Simulation summary

Within HSE06 hybrid DFT, interstitial H near the interface of amorphous Al2O3 on β-Ga2O3(-201) (5.3 Å into the amorphous Al2O3 from interface 1, bonded to 1 O at charge +1, bonded to 2 Al at charge -1) (remark: one site in one model; shallow levels aren't counted) is found to have a stable charge across the gap of β-Ga2O3 of 1 e.